At the DFT-r2SCAN level, In3GaAl3P7 [R3m] (-2% biaxial strain in the (0001) plane) shows an electron band mass of 0.35 mₑ. According to rMS-RPBEl, tetragonal Rb₂SBr₄ [I4/mmm] (sheared by +1.5% between the [100] and [001] axes) (remark: doubtful) has an electron band mass of 1.09 mₑ. According to MS1, orthorhombic SnBr₂ [Pnma] (+3% uniaxial deformation along [001], cell otherwise fixed) has an electron band mass of 0.91 mₑ. According to HSE06+D3, C9H10As2 [P21] (remark: doubtful) has an electron band mass of 3.02 mₑ. At the DFT-HSE06 level, cubic Pb₇SnS₈ [Fm3̄m] shows an electron band mass of 0.16 mₑ. At the DFT-r2SCAN level, NaYbSe2 [P63/mmc] shows an electron band mass of 0.51 mₑ. According to DFT-HSE06, InBiSe2 [R3m] (+1% uniaxial strain along [1-100]) has an electron band mass of 0.24 mₑ. At the r²SCAN+rVV10 level, Sr2AlNbO6 [Fm-3m] shows an electron band mass of 0.92 mₑ. At the GLLB-SC level, monoclinic Ca₂ScAgS₄ [P2/m] (+1.2% uniaxial strain parallel to [100]) (remark: doubtful) shows an electron band mass of 0.64 mₑ. At the revTPSS level, CuGa2PS2 [I-4m2] (+3% uniaxial strain along [001]) shows an electron band mass of 0.14 mₑ. At the DFT-PBEsol level, hexagonal La₂O₃ [P3̄m1] (+2% uniaxial deformation along [112̄0], cell otherwise fixed) shows an electron band mass of 1.26 mₑ. According to DFT-PBEsol, orthorhombic Lu₃NbO₇ [Cmcm] (with the lattice vectors of La₃NbO₇) (remark: doubtful) has an electron band mass of 1.03 mₑ. At the DFT-r2SCAN level, cubic Cs₂SiF₆ [Fm3̄m] shows an electron band mass of 0.52 mₑ. At the rVV10 level, monoclinic C₄H₇I₂NS₂ [Cc] (external pressure of 10 GPa) (remark: doubtful) shows an electron band mass of 1.89 mₑ. According to HSE06+D3(BJ), triclinic C₂₀H₁₇ClN₂O₄ [P1] (external pressure of 1.5 GPa) has an electron band mass of 5.35 mₑ. According to DFT-r2SCAN, cubic Cu₆SnMoS₈ [F4̄3m] (external pressure of 2 GPa) (remark: doubtful) has an electron band mass of 2.21 mₑ. According to HSE06+D3(BJ), tetragonal AuCuBi₂O₂S₂ [P4̄m2] has an electron band mass of 0.30 mₑ. At the mBJ level, tetragonal Rb₂CaMgAs₂ [P4̄m2] shows an electron band mass of 0.25 mₑ. At the DFT-r2SCAN level, monoclinic Cu₂SiS₃ ((001) in-plane biaxial strain of +1.5%) shows an electron band mass of 0.25 mₑ. At the DFT-PBEsol level, trigonal MgSnF₆ [P3̄1c] shows an electron band mass of 0.62 mₑ. At the DFT-PBEsol level, monoclinic CaBiSe₂Br [C2/m] ((001) in-plane biaxial strain of -0.75%) shows an electron band mass of 0.27 mₑ. At the r²SCAN+D3(BJ) level, dry ice (CO₂) (external pressure of 2 GPa) shows an electron band mass of 0.73 mₑ. According to DFT-r2SCAN, trigonal FrKNaSb [P3̄m1] has an electron band mass of 0.14 mₑ. At the DFT-r2SCAN level, rhombohedral Be₂HgZn₂Se₅ [R3m] shows an electron band mass of 0.16 mₑ. At the DFT-PBEsol level, GaTaO4 [Immm] shows an electron band mass of 1.11 mₑ. At the PBEsol+D3(BJ) level, trigonal MgBeHg₂Te₄ [P3m1] (remark: doubtful: the gap is so narrow that the bands may be inverted) shows an electron band mass of 0.04 mₑ. According to WC, monoclinic PbCd₂SeTe₂ [Cm] has an electron band mass of 0.33 mₑ. At the DFT-PBEsol level, monoclinic Y₂CuAgSe₄ [Pm] (remark: doubtful) shows an electron band mass of 0.67 mₑ. According to HISS, Al3Cu3SeS5 [P31m] (on the lattice of Sc3Cu3SeS5) has an electron band mass of 0.38 mₑ. At the DFT-PBEsol level, ilmenite-type CaSnO₃ shows an electron band mass of 0.37 mₑ. According to MS1, trigonal KAg₃CdC₆N₆ [P312] ((0001) in-plane biaxial strain of +1.5%) has an electron band mass of 0.63 mₑ. At the DFT-r2SCAN level, orthorhombic SO₂ [Aea2] shows an electron band mass of 2.41 mₑ.